First-principles data

PBEsol predicts that S substituting for Cu at the metastable form of the coincidence interface of Al-terminated θ-CuAl2(001) with N-terminated WC-type TaN(0001) (one solute atom per 1.08 nm², matched at 3:15 surface cells, rotated by 15°, TaN strained by 0.1% and -3.7%) (remark: not checked against measurements; an idealized interface, with no sites tried inside the TaN; the clean interface may be only metastable; a lower structure may exist; the solute relaxes over 1 Å off that site) has a segregation energy from its most stable form, off the lattice sites beside an empty Cu site, in bulk CuAl2 (negative if bound) (most stable site) of -1.86 eV.